Computed values

| Crystal | Symmetry | System | Theory | Remark | Result | experiment |
|---|---|---|---|---|---|---|
| cubic perovskite KTaO3 | - | - | GW (G₀W₀@r2SCAN) | - | computed maximum bandgap in the neighbourhood of the Fermi energy 2.889 eV; computed highest occupied to lowest unoccupied eigenvalue gap 2.889 eV | band gap = 3.5 eV (perovskite, approximate) |
| TiGa | I41/amd | (001) surface, 4.8 Å film | SCAN+rVV10 | - | mean density of states in a window of roughly ±0.2 eV centred on E_F 1.381 states/eV per atom | - |
| MgCd4S3TeSe | Pm, monoclinic | - | DFT (PBEsol) | - | enthalpy of formation -0.66 eV/atom | - |
| V3Ru2Fe2 | - | (0001) film, thickness: approx. 12 Å, indexing: ordered cell, substitution: Ni for outermost Fe | DFT (r2SCAN) | doubtful: the cells may be in different spin or electronic states, so their differences needn't come from the stated change | electron work function 4.36 eV | - |
| YAgZrS4 | Imma, orthorhombic | Se on the S site (Se_{S}) (next to 1 Ag, 2 Y and 1 Zr), substituted fraction x = 1/16 | DFT (r2SCAN) | - | computed maximum bandgap in the neighbourhood of the Fermi energy 0.861 eV; computed highest occupied to lowest unoccupied eigenvalue gap 0.861 eV | - |
| Cd2Zn5S7 | R3m, rhombohedral | - | optPBE-vdW | - | computed maximum bandgap in the neighbourhood of the Fermi energy 1.473 eV; computed highest occupied to lowest unoccupied eigenvalue gap 1.473 eV | - |
| BaInBi4 | F-43m, cubic | - | rev-vdW-DF2 | doubtful | mean density of states in a window of roughly ±0.4 eV centred on E_F 0.558 states/eV per atom | - |
| La2Au2Ga(100) slab | P4/mbm, tetragonal | film thickness 11.8 Å | r2SCAN+SOC | - | mean density of states in a window of roughly ±0.2 eV centred on E_F 0.793 states/eV per atom | - |